trigonal ordered Mg0.5Cd0.5Te [No. 156], at 8 gigapascals by PBEsol -> change in cell volume -13.82 %